When FeAlTeO6 in P-31c is calculated with HSE, the calculated Eg (direct) is 3.51 eV, the D_calc is 5.56 g/cc and the E_compound − E_competing phases is 71 meV per atom.
We ran HSE on GaAlN₂ (gallium aluminum nitride) in Pna2₁ and found that its calculated Eg (direct) is 4.39 eV and its calculated SOC-corrected band gap is 4.39 eV.
We ran HSE on Li₂CaTiO₄ (lithium calcium titanium oxide) in I4̄2m and found that its calculated Eg (direct) is 6.40 eV, its D_calc is 3.07 g/cc and its E_compound − E_competing phases is 15 meV per atom.
When Mg2TeO5 in Cmcm is calculated with HSE, the calculated Eg (direct) is 4.20 eV.
When CoScTe (cobalt scandium telluride) in F4̄3m is calculated with HSE, the calculated Eg (direct) is 1.74 eV and the calculated SOC-corrected band gap is 1.26 eV.
We ran HSE on Al₂Te₂Se in Cc and found that its calculated Eg (direct) is 2.98 eV and its calculated SOC-corrected band gap is 2.77 eV.
When Cu₂CdSnSe₃S in Cm is calculated with HSE, the calculated Eg (direct) is 0.74 eV and the calculated SOC-corrected band gap is 0.68 eV.
When Bi₄SeS₅ in C2/m is calculated with HSE, the calculated Eg (direct) is 1.05 eV.
We ran HSE on CdZnSi2P4 in I-4 and found that its calculated Eg (direct) is 2.13 eV.
When La₂OS₂ in P2₁/c is calculated with HSE, the calculated Eg (direct) is 3.42 eV, the D_calc is 5.26 g/cc and the E_compound − E_competing phases is 0 meV per atom.
When Ba3ZnO4 in R-3c is calculated with HSE, the calculated Eg (direct) is 3.49 eV, the calculated SOC-corrected band gap is 3.45 eV, the D_calc is 6.04 g/cc and the E_compound − E_competing phases is 34 meV per atom.
When Li2SrGeTe4 in I-42m is calculated with HSE06+D3, the calculated Eg (direct) is 0.59 eV, the calculated SOC-corrected band gap is 0.61 eV, the D_calc is 5.04 g/cc and the E_compound − E_competing phases is 13 meV per atom.